r2SCAN+rVV10 predicts that C18H20 [P-1, no. 2] has a ⟨q_Bader⟩(C) of -0.03 e and a ⟨q_Bader⟩(H) of 0.02 e. r2SCAN gives YZr2Fe9 [R-3m] a ⟨q_Bader⟩(Y) of 1.63 e, a ⟨q_Bader⟩(Zr) of 1.35 e and a ⟨q_Bader⟩(Fe) of -0.48 e. r2SCAN+rVV10 predicts that CsTl2BiBr6 [R3, no. 146] has a ⟨q_Bader⟩(Cs) of 0.86 e, a ⟨q_Bader⟩(Tl) of 0.69 e, a ⟨q_Bader⟩(Bi) of 1.54 e and a ⟨q_Bader⟩(Br) of -0.63 e. r2SCAN gives Ti3NbPd12 [P4/mmm, no. 123] a ⟨q_Bader⟩(Ti) of 1.56 e, a ⟨q_Bader⟩(Nb) of 1.46 e and a ⟨q_Bader⟩(Pd) of -0.51 e. r2SCAN+rVV10 predicts that NbICl3 [Immm, no. 71] has a ⟨q_Bader⟩(Nb) of 1.93 e, a ⟨q_Bader⟩(I) of -0.26 e and a ⟨q_Bader⟩(Cl) of -0.56 e. r2SCAN gives Y2Pd4GeSi3 [P-4m2, no. 115] a ⟨q_Bader⟩(Y) of 1.78 e, a ⟨q_Bader⟩(Pd) of -1.07 e, a ⟨q_Bader⟩(Ge) of 0.04 e and a ⟨q_Bader⟩(Si) of 0.22 e. r2SCAN+rVV10 predicts that Ag3BiSe3 [R-3] has a ⟨q_Bader⟩(Ag) of 0.28 e, a ⟨q_Bader⟩(Bi) of 1.15 e and a ⟨q_Bader⟩(Se) of -0.67 e. r2SCAN gives Ca2RuAuN [P4/mmm, no. 123] a ⟨q_Bader⟩(Ca) of 1.41 e, a ⟨q_Bader⟩(Ru) of -0.12 e, a ⟨q_Bader⟩(Au) of -1.25 e and a ⟨q_Bader⟩(N) of -1.45 e. r2SCAN+U+rVV10 gives CsPb2VBr8 [P-1] a ⟨q_Bader⟩(Cs) of 0.87 e, a ⟨q_Bader⟩(Pb) of 1.21 e, a ⟨q_Bader⟩(V) of 1.63 e and a ⟨q_Bader⟩(Br) of -0.61 e. r2SCAN gives KTiIO6 [P312] a ⟨q_Bader⟩(K) of 0.90 e, a ⟨q_Bader⟩(Ti) of 2.35 e, a ⟨q_Bader⟩(I) of 3.63 e and a ⟨q_Bader⟩(O) of -1.15 e. r2SCAN+rVV10 predicts that Ac5U2S12 [C2/m, no. 12] has a ⟨q_Bader⟩(Ac) of 2.12 e, a ⟨q_Bader⟩(U) of 2.15 e and a ⟨q_Bader⟩(S) of -1.24 e. r2SCAN gives RbLiCrO4 [P6_3, no. 173] a ⟨q_Bader⟩(Rb) of 0.90 e, a ⟨q_Bader⟩(Li) of 0.90 e, a ⟨q_Bader⟩(Cr) of 2.19 e and a ⟨q_Bader⟩(O) of -1.00 e. r2SCAN+rVV10 predicts that C12H8CdN2O3S2 [P-1, no. 2] has a ⟨q_Bader⟩(N) of -1.34 e, a ⟨q_Bader⟩(H) of 0.10 e, a ⟨q_Bader⟩(Cd) of 1.28 e, a ⟨q_Bader⟩(C) of 0.17 e, a ⟨q_Bader⟩(O) of -1.39 e and a ⟨q_Bader⟩(S) of 1.36 e. r2SCAN predicts that Fr3Ag2F9 [P-3m1, no. 164] has a ⟨q_Bader⟩(Fr) of 0.95 e, a ⟨q_Bader⟩(Ag) of 1.51 e and a ⟨q_Bader⟩(F) of -0.65 e. r2SCAN predicts that YMg5 [P-62m, no. 189] has a ⟨q_Bader⟩(Y) of 0.96 e and a ⟨q_Bader⟩(Mg) of -0.11 e. r2SCAN+rVV10 predicts that PtInTe4 [C2/m] has a ⟨q_Bader⟩(Pt) of -0.39 e, a ⟨q_Bader⟩(In) of 0.76 e and a ⟨q_Bader⟩(Te) of -0.09 e. r2SCAN predicts that Ba2AlPaO6 [Fm-3m, no. 225] has a ⟨q_Bader⟩(Ba) of 1.57 e, a ⟨q_Bader⟩(Al) of 2.58 e, a ⟨q_Bader⟩(Pa) of 2.84 e and a ⟨q_Bader⟩(O) of -1.43 e. r2SCAN predicts that SrNb(BO3)2 [P-1, no. 2] has a ⟨q_Bader⟩(Sr) of 1.70 e, a ⟨q_Bader⟩(Nb) of 2.59 e, a ⟨q_Bader⟩(B) of 2.42 e and a ⟨q_Bader⟩(O) of -1.52 e. r2SCAN gives Eu2Mg17 [P6_3/mmc, no. 194] a ⟨q_Bader⟩(Eu) of 1.12 e. r2SCAN+rVV10 predicts that AgIn2Te3At [Cm, no. 8] has a ⟨q_Bader⟩(Ag) of 0.15 e, a ⟨q_Bader⟩(In) of 0.83 e, a ⟨q_Bader⟩(Te) of -0.50 e and a ⟨q_Bader⟩(At) of -0.31 e. r2SCAN+U predicts that Na2MoF6 [P4_2/mnm, no. 136] has a ⟨q_Bader⟩(Na) of 0.91 e, a ⟨q_Bader⟩(Mo) of 2.64 e and a ⟨q_Bader⟩(F) of -0.74 e. r2SCAN predicts that La2GaSi2 [C2/m, no. 12] has a ⟨q_Bader⟩(La) of 1.37 e, a ⟨q_Bader⟩(Ga) of -0.55 e and a ⟨q_Bader⟩(Si) of -1.09 e. r2SCAN predicts that Ba2ZnAlF9 [Pnma, no. 62] has a ⟨q_Bader⟩(Ba) of 1.76 e, a ⟨q_Bader⟩(Zn) of 1.50 e, a ⟨q_Bader⟩(Al) of 2.63 e and a ⟨q_Bader⟩(F) of -0.85 e. r2SCAN+rVV10 gives Ba2AuAs3 [Fmmm, no. 69] a ⟨q_Bader⟩(Ba) of 1.34 e, a ⟨q_Bader⟩(Au) of -0.68 e and a ⟨q_Bader⟩(As) of -0.67 e. r2SCAN+rVV10 predicts that C16H16ClN3O4 [P-1, no. 2] has a ⟨q_Bader⟩(C) of 0.34 e, a ⟨q_Bader⟩(H) of 0.07 e, a ⟨q_Bader⟩(O) of -1.18 e, a ⟨q_Bader⟩(N) of -0.50 e and a ⟨q_Bader⟩(Cl) of -0.31 e. r2SCAN predicts that Gd6MoO12 [R-3, no. 148] has a ⟨q_Bader⟩(Gd) of 2.15 e, a ⟨q_Bader⟩(Mo) of 2.89 e and a ⟨q_Bader⟩(O) of -1.32 e. r2SCAN gives CaAg4In2Ga [R-3m, no. 166] a ⟨q_Bader⟩(Ca) of 1.39 e, a ⟨q_Bader⟩(Ag) of -0.45 e, a ⟨q_Bader⟩(In) of 0.10 e and a ⟨q_Bader⟩(Ga) of 0.21 e. r2SCAN gives MnTa6C3S6 [C2/m, no. 12] a ⟨q_Bader⟩(Mn) of 1.30 e, a ⟨q_Bader⟩(Ta) of 1.88 e, a ⟨q_Bader⟩(C) of -2.05 e and a ⟨q_Bader⟩(S) of -1.07 e. r2SCAN predicts that SrMgPd2Ge2 [P-3m1] has a ⟨q_Bader⟩(Sr) of 1.41 e, a ⟨q_Bader⟩(Mg) of 1.61 e, a ⟨q_Bader⟩(Pd) of -1.03 e and a ⟨q_Bader⟩(Ge) of -0.48 e. r2SCAN predicts that VCrPt6 [P-6m2, no. 187] has a ⟨q_Bader⟩(V) of 1.43 e, a ⟨q_Bader⟩(Cr) of 1.18 e and a ⟨q_Bader⟩(Pt) of -0.44 e. r2SCAN predicts that Mn4AlGeC2 [P-6m2, no. 187] has a ⟨q_Bader⟩(Mn) of 0.69 e, a ⟨q_Bader⟩(Al) of 0.37 e, a ⟨q_Bader⟩(Ge) of -0.44 e and a ⟨q_Bader⟩(C) of -1.34 e. r2SCAN predicts that Pt4Ag [I4/mmm, no. 139] has a ⟨q_Bader⟩(Pt) of -0.06 e and a ⟨q_Bader⟩(Ag) of 0.24 e.